Simulation summary

Q: What does r²SCAN give for In₃Pd₂PtY₃ (#189)?
A: The volume is 21.8 Å³/atom.

Q: What does GGA-PBEsol give for the (10-10) surface of MgPd₄Sn₂Y (#166) (5.3 Å thin film)?
A: The work function is 3.87 eV.

Task: estimate the r2SCAN+D3(BJ) result for Mg substituting for Sn (MgSn) (4-fold site) in GeLa₂Pd₄Sn₃ (#21) (substituted fraction x = 1/9).
Answer: density of states within about 0.4 eV of the Fermi level 0.535 states/eV per atom

Q: What does MACE-MPA-0 (machine-learned potential) give for Sr12Ag2MgIn (Cmmm)?
A: The highest zone-centre vibration of the computed cell is 158.6 cm⁻¹ and the energy of mixing from Sr6AgIn and Sr6AgMg in the I4/mmm structure is 1.155 meV/atom.

Q: What does PBE0-1/3 give for Zn substituting for Cu (ZnCu) in Cu₂PtC₆N₈H₆ (#164) (substituted fraction x = 1/6)?
A: The calculated widest gap near the Fermi level is 3.141 eV, the net spin moment of the cell is 1 μB and the largest spin moment on one atom is 0.146 μB.

Task: estimate the r²SCAN result for In substituting for Sn (InSn) in AuSnZr₆ (#200) (substituted fraction x = 1/4).
Answer: lattice constant a 5.563 Å, mean distance from the doped site to its 12 nearest neighbours 3.126 Å and change in volume per atom 0.003 %

Task: estimate the DFT-LDA result for C₇Hf₂Zr₅ (#166).
Answer: density of states within about 0.4 eV of the Fermi level 0.161 states/eV per atom

Q: What does BEEF-vdW give for Au substituting for Si in 1T-SiTe2 (P-3m1) (5.56% Au)?
A: The density of states within about 0.4 eV of the Fermi level is 0.421 states/eV per atom.

Task: estimate the r2SCAN-L result for C₂Ge₃La₂SiTa₄ (#107).
Answer: density of states within about 0.4 eV of the Fermi level 0.540 states/eV per atom

Task: estimate the r²SCAN result for the (100) surface of MgHgZnS3 (Imm2) (7.9 Å film).
Answer: electron affinity 4.13 eV

Task: estimate the r2SCAN+D3(BJ) result for the (100) surface of Cl₂CuLi₄N (#71) (7.2 Å thin film).
Answer: ionization energy 3.36 eV

Task: estimate the r²SCAN result for Cu substituting for Mg (CuMg) in MgMnO₆Sc₂ (#148) (substituted fraction x = 1/4) (remark: doubtful).
Answer: calculated widest gap near the Fermi level 1.116 eV and calculated gap between filled and empty levels 0.000 eV

Task: estimate the BEEF-vdW result for InMgSc₃ (#63).
Answer: density of states within about 0.2 eV of the Fermi level 1.251 states/eV per atom

Task: estimate the r2SCAN+SOC result for a neutral Ga-on-Zn antisite (4-fold site) in Ba2Pd4Zn3Ga (P-4m2) (30-atom cell, from the pure elements) (remark: doubtful: it includes the strain energy of another functional's geometry).
Answer: defect formation energy -0.26 eV

Task: estimate the GGA-PBEsol result for the (010) surface of Hf₂N₆Sc₃Zr (#12) (4.8 Å thin film).
Answer: surface energy 3.32 J/m2

Task: estimate the r²SCAN result for the (010) surface of Mg4La2PtPd (Amm2) (6.4 Å film).
Answer: density of states within about 0.2 eV of the Fermi level 0.655 states/eV per atom

Q: What does vdW-DF2 give for Hf₂N₇Ti₅ (#166)?
A: The density of states within about 0.4 eV of the Fermi level is 0.414 states/eV per atom.

Q: What does r²SCAN give for Mg substituting for Sc (MgSc) in NiAs-type ScTe (12.5% Mg-doped)?
A: The lattice constant a is 4.220 Å, the lattice constant c is 6.743 Å, the mean distance from the doped site to its 6 nearest neighbours is 2.953 Å and the change in volume per atom is 0.761 %.

Task: estimate the PET-MAD-S 1.6 (machine-learned potential) result for LaSc2Ga4 (Immm).
Answer: bulk modulus 67 GPa

Task: estimate the GGA-PBEsol result for the (110) surface of CrNi₅ (#123) (8.6 Å thin film) (remark: doubtful: the cells may be in different spin or electronic states, so their differences needn't come from the stated change).
Answer: surface energy 2.78 J/m2

Q: What does HSE give for the (11-20) surface of CaO₃Ru (#167) (8.2 Å thin film)?
A: The largest spin moment on one atom is 1.230 μB.

Q: What does GGA-PBEsol give for the (11-20) surface of Ba₂Pt (#166) (13.5 Å thin film)?
A: The work function is 2.36 eV.

Q: What does GGA-PBEsol give for Pd15WAl32 (Im-3m) (remark: doubtful)?
A: The density of states within about 0.4 eV of the Fermi level is 0.377 states/eV per atom.

Task: estimate the GGA-PBEsol result for Ag substituting for Ru in Ru3Pt (P63/mmc) (1 in 18).
Answer: density of states within about 0.4 eV of the Fermi level 1.088 states/eV per atom